First-principles data

Q: What does r²SCAN give for the (101) surface plane of intermetallic CaTaIr in P4/nmm, tetragonal (3.7 Å thick film)?
A: The surface energy is 1.61 J/m².

Task: estimate the vdW-DF2 result for intermetallic Sc5Co in C2/m, monoclinic.
Answer: density of states within about 0.2 eV of the Fermi level 1.385 states/eV per atom

Q: What does GGA-PBEsol give for RuCoCu4Au3 in Imm2?
A: The volume is 13.6 Å³ per atom.

Task: estimate the r²SCAN result for an iodine-on-selenium substitution (ISe) in magnesium copper tin selenide MgCu2SnSe4 in P-42m, tetragonal (6.25% I substitution).
Answer: density of states within about 0.4 eV of the Fermi level 0.117 states/eV per atom

Task: estimate the PBEsol+SOC result for intermetallic OsRuAl4 in Pmc21, orthorhombic.
Answer: calculated band gap 0.00 eV

Q: What does r²SCAN give for Sr substituting for Lu in zircon-type LuVO4 in I41/amd (1 in 6)?
A: The lattice constant a is 7.092 Å, the lattice constant c is 6.268 Å, the mean distance from the doped site to its 8 nearest neighbours is 2.470 Å and the change in volume per atom is 3.050 %.

Q: What does r2SCAN+SOC give for the (100) surface plane of ClCs5F4 in C2/m, monoclinic (12.5 Å thick film) (remark: doubtful: it includes the strain energy of another functional's geometry)?
A: The surface energy is 0.20 J/m².

Task: estimate the TM result for the (110) surface plane of intermetallic TaCu2Al in P4/mmm, tetragonal (6.1 Å thick film) (remark: doubtful: it includes the strain energy of another functional's geometry).
Answer: surface energy 2.30 J/m²